According to HISS, an O dangling bond (backed by one Si) near the interface of SiO2 on the polar faces of 4H-SiC (3.3 Å into the amorphous SiO2 from interface 1, the Si face, (0001), of 4H-SiC against SiO2, Fermi level at the VBM of 4H-SiC, against H2 molecules) (remark: one site in one model; not checked against measurements) has an E^f (q = 0), H-passivated site as reference of 3.32 eV and an E^f (q = -1), H-passivated site as reference of 4.85 eV.
At the HISS level, a Si dangling bond (backed by two Si and one Ge) near the interface of SiO2 on Si0.75Ge0.25(110) strained to Si (0.9 Å into the Si0.75Ge0.25 from interface 2, Fermi level at the VBM of Si0.75Ge0.25, against H2 molecules) (remark: one site in one model; not checked against measurements) shows an E^f (q = +1), H-passivated site as reference of 1.10 eV, an E^f (q = 0), H-passivated site as reference of 1.12 eV and an E^f (q = -1), H-passivated site as reference of 2.34 eV.
At the r²SCAN level, an N dangling bond (backed by two Al and one Ga) near the interface of Si3N4 on the polar faces of Al0.25Ga0.75N (1.0 Å into the Al0.25Ga0.75N from interface 2, the N face, (000-1), of Al0.25Ga0.75N against Si3N4, Fermi level at the VBM of Al0.25Ga0.75N, against H2 molecules) (remark: one site in one model; not checked against measurements) shows an E^f (q = 0), H-passivated site as reference of 2.40 eV and an E^f (q = -1), H-passivated site as reference of 3.37 eV.
According to r²SCAN, an O3≡Si• dangling bond near the SiO2/Si(110) interface (4.3 Å inside amorphous SiO2 from interface 2, EF set at EV of Si, exchange with H2 molecules) (remark: one site in one model; not checked against measurements) has an E^f (q = +1), H-passivated site as reference of 1.38 eV and an E^f (q = 0), H-passivated site as reference of 1.92 eV.